formula  symmetry  system  experiment  theory  result
AlTlSb2  I-42d  -  -  LDA  lowest optical phonon at the zone centre (negative if imaginary) 32.70 cm⁻¹
rhombohedral Ga$_{5}$N$_{3}$As$_{2}$  R3m  -2% (10$\bar{1}$0) biaxial strain  -  r²SCAN  lowest optical phonon at the zone centre (negative if imaginary) 46.05 cm⁻¹
cubic MgZrIrGa  F$\bar{4}$3m  -  -  SG4  lowest optical phonon at the zone centre (negative if imaginary) 139.5 cm⁻¹; birefringence (extraordinary less ordinary index) 0.000
In2Se5S  P1  +2% uniaxial strain along [001], other dimensions held  -  rVV10  lowest optical phonon at the zone centre (negative if imaginary) 34.32 cm⁻¹
In3AlSb2As2  R3m  +1.2% biaxial strain in the (0001) plane  -  MACE-MPA-0 (machine-learned potential)  lowest optical phonon at the zone centre (negative if imaginary) 31.01 cm⁻¹
monoclinic SnSi$_{4}$Ge$_{2}$C  Cm  -1.5% (001) biaxial strain  -  r²SCAN  lowest optical phonon at the zone centre (negative if imaginary) 49.32 cm⁻¹
tetragonal LaTiRh$_{2}$Zn  I$\bar{4}$m2  lattice parameters set to LaTiPt$_{2}$Zn values  -  PBEsol  lowest optical phonon at the zone centre (negative if imaginary) 80.49 cm⁻¹
tetragonal La$_{3}$YSc$_{4}$Sb$_{4}$  I4mm  +5.4% shear deformation between [001] and [100]  -  PBEsol  lowest optical phonon at the zone centre (negative if imaginary) 69.86 cm⁻¹
tetragonal Rh$_{2}$ZnGe  P4/mmm  -  -  r²SCAN  lowest optical phonon at the zone centre (negative if imaginary) 92.93 cm⁻¹
ZrNi5  Cmmm  +1.6% uniaxial strain along [010], other dimensions held  -  PBEsol  lowest optical phonon at the zone centre (negative if imaginary) 135.0 cm⁻¹
rhombohedral CsB$_{2}$NbO$_{6}$  R$\bar{3}$m  -  -  MACE-MPA-0 (machine-learned potential)  lowest optical phonon at the zone centre (negative if imaginary) 63.96 cm⁻¹
MnRh2Al3  P4/mmm  +3% biaxial strain in the (110) plane, other dimensions held  -  HSE06  lowest optical phonon at the zone centre (negative if imaginary) 89.71 cm⁻¹
hexagonal Nb$_{4}$Al$_{3}$  P6/mmm  -  -  HSE06  lowest optical phonon at the zone centre (negative if imaginary) 112.0 cm⁻¹
trigonal Pt$_{2}$CdB  P$\bar{3}$m1  -  -  PBEsol  lowest optical phonon at the zone centre (negative if imaginary) 71.16 cm⁻¹
A15 V$_{3}$Au  Pm$\bar{3}$n  -1.6% (110) biaxial strain  -  HSE06  lowest optical phonon at the zone centre (negative if imaginary) 89.52 cm⁻¹
orthorhombic TiCoZn  Cmcm  lattice parameters set to ZrCoZn values  -  r²SCAN  lowest optical phonon at the zone centre (negative if imaginary) 95.29 cm⁻¹
triclinic Cs$_{2}$Mg$_{3}$Zr$_{2}$S$_{8}$  P$\bar{1}$  -  -  PBEsol  lowest optical phonon at the zone centre (negative if imaginary) -26.98 cm⁻¹; mean electronic relative permittivity 5.329; long-wavelength refractive index (mean over directions) 2.308
Cd2ZnSTe2  I-4m2  -  -  r²SCAN  lowest optical phonon at the zone centre (negative if imaginary) 43.91 cm⁻¹; mean lattice thermal conductivity at 300 K 7.386 W/(m K); lattice thermal conductivity across the c axis at 300 K 8.300 W/(m K); mean lattice thermal conductivity at 300 K with a single isotope of each element 7.595 W/(m K)
monoclinic MgCd$_{2}$BeSSe$_{3}$  Pm  -  -  PET-OMAD-S (machine-learned potential)  lowest optical phonon at the zone centre (negative if imaginary) 25.30 cm⁻¹
trigonal CsScS$_{2}$O$_{8}$  P$\bar{3}$m1  -  CsScS2O8 (trigonal, anhydrous alum type, P321): refractive index 1.563 (single crystal, at 589 nm, along c)  r2SCAN+D3(BJ)-ATM  lowest optical phonon at the zone centre (negative if imaginary) -86.92 cm⁻¹; mean electronic relative permittivity 2.506; long-wavelength refractive index (mean over directions) 1.583; birefringence (extraordinary less ordinary index) -0.037
tetragonal NbVRu  I4mm  -  -  PET-MAD-S 1.6 (machine-learned potential)  lowest optical phonon at the zone centre (negative if imaginary) 169.1 cm⁻¹
cubic ScZn$_{5}$  F$\bar{4}$3m  lattice parameters set to ScCu$_{5}$ values  -  HSE06  lowest optical phonon at the zone centre (negative if imaginary) 92.77 cm⁻¹
triclinic silver(II) sulfate (AgSO$_{4}$)  P$\bar{1}$  +1.5% (010) biaxial strain  -  r²SCAN  lowest optical phonon at the zone centre (negative if imaginary) 64.27 cm⁻¹
tetragonal MoNi  P4/mmm  lattice parameters set to MoIr values  -  PET-OMat-S (machine-learned potential)  lowest optical phonon at the zone centre (negative if imaginary) 128.9 cm⁻¹
rhombohedral MgVI$_{4}$  R$\bar{3}$m  +2.4% axial strain in the [11$\bar{2}$0] direction  -  r2SCAN+D3(BJ)  lowest optical phonon at the zone centre (negative if imaginary) 16.73 cm⁻¹
rhombohedral In$_{2}$Al$_{2}$As$_{3}$Bi  R3m  -  -  r²SCAN  lowest optical phonon at the zone centre (negative if imaginary) 21.80 cm⁻¹
Mg2LaCdP3  P63/mmc  on the lattice of Mg2LaZnP3  -  PET-MAD-S 1.6 (machine-learned potential)  lowest optical phonon at the zone centre (negative if imaginary) -49.33 cm⁻¹
tetragonal Y$_{2}$Ag  I4/mcm  -  -  r²SCAN  lowest optical phonon at the zone centre (negative if imaginary) 58.67 cm⁻¹
KRhSe2  P-3m1  -  -  PBEsol  lowest optical phonon at the zone centre (negative if imaginary) 96.42 cm⁻¹
rhombohedral ordered In$_{0.5}$Al$_{0.5}$Sb$_{0.125}$As$_{0.875}$  R3m  -  -  PBEsol  lowest optical phonon at the zone centre (negative if imaginary) 23.59 cm⁻¹
tetragonal NbVAl$_{2}$  I4/mmm  -  -  PET-MAD-S 1.6 (machine-learned potential)  lowest optical phonon at the zone centre (negative if imaginary) 156.8 cm⁻¹
Ga2Te5  I4/m  +1.5% uniaxial strain along [100]  -  PBEsol  lowest optical phonon at the zone centre (negative if imaginary) 59.65 cm⁻¹